Calculated properties

At the GGA-PBEsol level, the (0 1 0) face of shcherbinaite (V2O5) (5.8 Å thick) shows a specific surface energy of 0.72 J m-2.
At the GGA-PBE level, the alpha-Sr2VO4 (0 0 1) surface (6.4 Å thick) shows a specific surface energy of 0.61 J m-2.
At the RPBE level, the PtPdSi2 (0 1 0) surface (space group Pmc21) (6.0 Å thick) (remark: doubtful: it includes the strain energy of another functional's geometry) shows a specific surface energy of 1.74 J m-2.
According to r²SCAN, the Ti2CN (1 1 0) surface (space group P4/mmm) (6.4 Å thick) has a specific surface energy of 1.59 J m-2.
At the GGA-PBEsol level, the wurtzite BP (10-10) surface (space group P63mc) (8.3 Å thick) shows a specific surface energy of 1.67 J m-2.
At the GGA-PBEsol level, the rock-salt GaN (0 0 1) surface (12.7 Å thick) shows a specific surface energy of 1.06 J m-2.
At the MACE-MPA-0 (machine-learned potential) level, the Mg2Zn (0 0 1) surface (space group C2/c) (5.0 Å thick) shows a specific surface energy of 0.56 J m-2.
According to vdW-DF, the HfZrSi2 (1 0 0) surface (space group P21/m) (5.3 Å thick) (remark: doubtful: it includes the strain energy of another functional's geometry) has a specific surface energy of 1.66 J m-2.